Computed values

| Formula | Case | Method | Remark | E(solute at its as-cleaved free-surface site) − E(solute on a substitutional site in bulk Ru) [eV] |
|---|---|---|---|---|
| P at the Σ7 (21-30)[0001] symmetric tilt grain boundary in hcp Ru | one solute atom per 0.61 nm² | DFT-r2SCAN | not checked against measurements; the host has moments that may be an artifact | -3.21 |